| Crystal | Space group | System | experiment | Theory | Remark | Result |
|---|---|---|---|---|---|---|
| MoPtNi4 | F-43m | Zn substituting for Ni, 1 in 16 | - | r2SCAN+rVV10 | - | density of states within about 0.4 eV of the Fermi energy 0.934 states/eV per atom |
| Ta3W2Mo2 | P-1 | (001) surface, 11.9 Å film | - | r2SCAN | - | surface energy 3.46 J/m² |
| Sr2IrNiO6 | I4/m | La substituting for Sr, 1 in 8 | - | r2SCAN+rVV10 | - | total spin magnetic moment of the cell 19 μB; highest spin moment of any atom 1.750 μB |
| bixbyite indium(III) oxide | - | Lu on the In site (Lu_In) (site 1 of 2), 1 in 16 | undoped In2O3 (cubic, Ia-3): band gap 2.8 eV | MS0 | - | calculated widest gap in the density of states around E_F 1.661 eV; calculated HOMO-LUMO gap 1.661 eV |
| TiTa₂Mo₃ | P4/mmm | - | - | r2SCAN | - | density of states within about 0.2 eV of the Fermi energy 1.108 states/eV per atom |
| yttrium orthoaluminate perovskite | - | Ge on the O site (Ge_O) (5-fold site), 1 in 24 | - | r2SCAN+D3(BJ)-ATM | doubtful: it includes the strain energy of another functional's geometry | substitution energy 13.21 eV |
| SrMg₂PtGe(100) slab | I4mm | 4.4 Å film | - | optB86b-vdW | - | work function φ 2.81 eV |
| C15 TiCo₂ | - | In on the Ti site (In_Ti), 1 in 8 | - | HSE03 | - | density of states within about 0.4 eV of the Fermi energy 0.947 states/eV per atom |